Calculated properties

Sr3LaFe4O12 (space group Im-3m, No. 229), neutral strontium vacancy (V_Sr), calculated in a cell of 40 atoms
functional: r2SCAN+rVV10
remark: doubtful
spin polarization ratio near the Fermi energy: 6.80 %
total spin magnetic moment of the cell: 31.24 μB

Sr2PtH6(110) slab (space group Cmce, No. 64), t_film = 7.7 Å
functional: optB88-vdW
electron affinity χ: 1.67 eV

ZrW4Mo5(110) slab (space group P4/mmm, No. 123), t_film = 8.9 Å
functional: r2SCAN
work function: 4.60 eV

Cu2ZnSiS4 (copper zinc silicon sulfide) (space group Pc, No. 7), gallium atom occupying a silicon lattice site (Ga_Si), 1 in every 4 substituted
functional: r2SCAN
substitution energy E_sub: 0.24 eV

Zr3TiAs4(11-20) slab (space group P3m1, No. 156), t_film = 7.5 Å
functional: PBEsol
density of states within about 0.2 eV of the Fermi energy: 0.681 states/eV per atom

CrTiHfN3 (space group P3m1, No. 156), neutral hafnium vacancy (V_Hf), calculated in a cell of 24 atoms
functional: PBEsol
remark: not the ground state
density of states within about 0.4 eV of the Fermi energy: 0.348 states/eV per atom
spin polarization ratio near the Fermi energy: 2.69 %
maximum spin magnetic moment on a single atom: 2.001 μB

CoRuNi4Cu6 (space group Cm)
functional: HSE12s
remark: doubtful: it includes the strain energy of another functional's geometry
enthalpy of mixing ΔH_mix from the Pm end members RuNi2Cu3 and CoNi2Cu3: -162.1 meV per atom

α-Ga4GeO8, selenium atom occupying an oxygen lattice site (Se_O) (next to 1 Ga and 2 Ge), 1 in every 24 substituted
functional: CAM-B3LYP
calculated largest energy gap near the Fermi level: 6.347 eV
calculated E_gap (HOMO-LUMO): 6.347 eV

Zr2TiC3 (space group I4/mmm, No. 139), tungsten atom occupying a titanium lattice site (W_Ti), 1 in every 5 substituted
functional: HSE06
density of states within about 0.4 eV of the Fermi energy: 0.149 states/eV per atom

Ge2STe(110) slab (space group P21/m, No. 11), t_film = 6.6 Å
functional: LDA
electron affinity χ: 4.11 eV

Cu2ZnSiO4 (space group C2/m, No. 12)
functional: SevenNet-0+D3(BJ) (machine-learned potential)
mean atomic volume: 10.5 A^3/atom

Ni3Bi2Te2, (001) film, thickness: approx. 12 Å, indexing: ordered cell
functional: v2-sregTM
work function: 4.31 eV

Y3Cu4SiGe3 (space group Imm2, No. 44)
functional: SevenNet-0 (machine-learned potential)
G_Hill: 37.05 GPa
isotropic Young's modulus in the Voigt–Reuss–Hill (VRH) scheme: 99.24 GPa
maximum phonon frequency at Γ (simulation cell): 307.9 cm-1
enthalpy of mixing ΔH_mix from the Immm end members Y3Cu4Si4 and Y3Cu4Ge4: 1.374 meV per atom
Poisson's ratio from the Hill-averaged bulk and shear moduli: 0.339
polycrystalline longitudinal sound velocity: 4.814 km/s

CdSn2Te3(100) slab (space group I4/mmm, No. 139), t_film = 4.4 Å
functional: PBEsol
surface energy: 0.22 J/m²

Mg2YPt9 (space group P4/mmm, No. 123), silver atom occupying a magnesium lattice site (Ag_Mg), 1 in every 4 substituted
functional: OFR2
density of states within about 0.4 eV of the Fermi energy: 0.806 states/eV per atom

CaZnAs(010) slab (space group C2/m, No. 12), t_film = 8.4 Å
functional: HSE06
calculated bandgap: 0.96 eV